DFT results

Fe5GaP (space group No. 123)
functional: PBEsol+DMFT
largest screened d-shell local moment in the paramagnetic phase: 1.972 μB
largest equal-time local magnetic moment of any d shell: 2.384 μB

Ti5CuSb2 (space group I4/mcm), Hf substituting for Ti (6-fold site), 10% Hf
functional: PBEsol+DMFT
largest screened d-shell local moment in the paramagnetic phase: 0.311 μB
largest equal-time local magnetic moment of any d shell: 1.704 μB

6H-ZnS (space group No. 186), Mn_{Zn} (site 3 of 3), 1 in 18
functional: PBEsol+DMFT
largest screened d-shell local moment in the paramagnetic phase: 4.772 μB
largest equal-time local magnetic moment of any d shell: 4.796 μB

Cs2CoSe2F (space group No. 164)
functional: PBEsol+DMFT
largest screened d-shell local moment in the paramagnetic phase: 0.032 μB
largest equal-time local magnetic moment of any d shell: 1.347 μB

Hf2Mn3Fe (space group No. 166), neutral Hf_{Fe}, 24-atom cell
functional: PBEsol+DMFT
largest screened d-shell local moment in the paramagnetic phase: 1.088 μB
largest equal-time local magnetic moment of any d shell: 2.304 μB

Zn2VO4 (space group No. 74), Li_{Zn} (4-fold site), 1 in 8
functional: PBEsol+DMFT
largest screened d-shell local moment in the paramagnetic phase: 0.958 μB
largest equal-time local magnetic moment of any d shell: 1.592 μB

Ti6VSb2 (space group P-62m), Sn substituting for Sb, 1 in 6
functional: PBEsol+DMFT
largest screened d-shell local moment in the paramagnetic phase: 0.220 μB
largest equal-time local magnetic moment of any d shell: 1.894 μB

Fe3CuSb4Te4 (space group No. 6)
functional: PBEsol+DMFT
remark: not the ground state
largest screened d-shell local moment in the paramagnetic phase: 2.463 μB
largest equal-time local magnetic moment of any d shell: 2.629 μB

CrIrPt2 (space group No. 123)
functional: PBEsol+DMFT
largest screened d-shell local moment in the paramagnetic phase: 2.510 μB
largest equal-time local magnetic moment of any d shell: 3.065 μB

MnFeCoPd (space group P4mm), (110) surface, 3.8 Å film
functional: PBEsol+DMFT
largest screened d-shell local moment in the paramagnetic phase: 3.937 μB
largest equal-time local magnetic moment of any d shell: 4.023 μB

Sc5CoGa4 (110) surface (space group No. 123), 4.5 Å film
functional: PBEsol+DMFT
largest screened d-shell local moment in the paramagnetic phase: 0.258 μB
largest equal-time local magnetic moment of any d shell: 1.473 μB
QP mass enhancement: 1.088

sillimanite (Al2SiO5), Cu_{Al} (6-fold site), 1 in 8
functional: PBEsol+DMFT
largest screened d-shell local moment in the paramagnetic phase: 1.596 μB
largest equal-time local magnetic moment of any d shell: 1.681 μB

RuIrCu (space group No. 129)
functional: PBEsol+DMFT
largest screened d-shell local moment in the paramagnetic phase: 0.083 μB
largest equal-time local magnetic moment of any d shell: 1.588 μB
QP mass enhancement: 1.082

ZrTiAg (space group No. 129)
functional: PBEsol+DMFT
largest screened d-shell local moment in the paramagnetic phase: 0.188 μB
largest equal-time local magnetic moment of any d shell: 1.662 μB
QP mass enhancement: 1.120

Co2PtNi2, (001) surface slab, about 8 Å thick ({110} on the underlying tetragonal axes)
functional: PBEsol+DMFT
largest screened d-shell local moment in the paramagnetic phase: 1.852 μB
largest equal-time local magnetic moment of any d shell: 1.970 μB

CuSiO3 (space group Pmma), Ca substituting for Cu, 1 in 8
functional: PBEsol+DMFT
remark: not the ground state
largest screened d-shell local moment in the paramagnetic phase: 0.866 μB
largest equal-time local magnetic moment of any d shell: 0.940 μB

NbRh3 (space group Pm-3m), Al substituting for Rh, 16.7% Al
functional: PBEsol+DMFT
largest screened d-shell local moment in the paramagnetic phase: 0.125 μB
largest equal-time local magnetic moment of any d shell: 1.713 μB

Ta3FeCo7Sn (space group No. 160)
functional: PBEsol+DMFT
largest screened d-shell local moment in the paramagnetic phase: 0.933 μB
largest equal-time local magnetic moment of any d shell: 1.964 μB
QP mass enhancement: 1.571

Zr2VAl3 (space group No. 166)
functional: PBEsol+DMFT
largest screened d-shell local moment in the paramagnetic phase: 0.878 μB
largest equal-time local magnetic moment of any d shell: 2.115 μB

Ti3In (space group No. 59)
functional: PBEsol+DMFT
largest screened d-shell local moment in the paramagnetic phase: 0.232 μB
largest equal-time local magnetic moment of any d shell: 1.689 μB
QP mass enhancement: 1.283

W3MoS6Se2 (space group Imm2), Te substituting for Se, 1 in 4
functional: PBEsol+DMFT
largest screened d-shell local moment in the paramagnetic phase: 0.000 μB
largest equal-time local magnetic moment of any d shell: 1.725 μB

Hf3VTe8 (space group R-3m)
functional: PBEsol+DMFT
largest screened d-shell local moment in the paramagnetic phase: 1.957 μB
largest equal-time local magnetic moment of any d shell: 2.512 μB
QP mass enhancement: 2.701

MoSiGe (space group No. 153)
functional: PBEsol+DMFT
largest screened d-shell local moment in the paramagnetic phase: 0.059 μB
largest equal-time local magnetic moment of any d shell: 1.700 μB

HfFe5 (space group No. 216)
functional: PBEsol+DMFT
largest screened d-shell local moment in the paramagnetic phase: 2.504 μB
largest equal-time local magnetic moment of any d shell: 2.755 μB

Cu6InO8Cl (space group No. 225), neutral He_{i}, 32-atom cell
functional: PBEsol+DMFT
largest screened d-shell local moment in the paramagnetic phase: 0.471 μB
largest equal-time local magnetic moment of any d shell: 0.905 μB

SrRuNiO6 (space group No. 149), Mn_{Ru}, 12.5% Mn
functional: PBEsol+DMFT
largest screened d-shell local moment in the paramagnetic phase: 2.694 μB
largest equal-time local magnetic moment of any d shell: 2.969 μB

D022 TaPd3 (space group No. 139), Mn_{Pd} (site 1 of 2), 1 in 27
functional: PBEsol+DMFT
largest screened d-shell local moment in the paramagnetic phase: 3.209 μB
largest equal-time local magnetic moment of any d shell: 3.412 μB

Mn3Sn2Se2 (space group R-3m)
functional: PBEsol+DMFT
largest screened d-shell local moment in the paramagnetic phase: 2.231 μB
largest equal-time local magnetic moment of any d shell: 2.770 μB

Ba2LaRuO6 (space group No. 148), Rb_{Ba}, 1 in 6
functional: PBEsol+DMFT
remark: not the ground state
largest screened d-shell local moment in the paramagnetic phase: 2.320 μB
largest equal-time local magnetic moment of any d shell: 2.655 μB

FeCoAs4 (space group P2/m), Si substituting for As (next to 1 As, 2 Co and 1 Fe), 1 in 16
functional: PBEsol+DMFT
largest screened d-shell local moment in the paramagnetic phase: 0.321 μB
largest equal-time local magnetic moment of any d shell: 1.637 μB

Sc2TiMnSi2 (001) surface (space group No. 115), 21.1 Å film
functional: PBEsol+DMFT
largest screened d-shell local moment in the paramagnetic phase: 1.113 μB
largest equal-time local magnetic moment of any d shell: 2.258 μB
QP mass enhancement: 1.580

RbLiMoO4 (space group No. 9), Pd_{Li}, 1 in 4
functional: PBEsol+DMFT
largest screened d-shell local moment in the paramagnetic phase: 0.808 μB
largest equal-time local magnetic moment of any d shell: 0.961 μB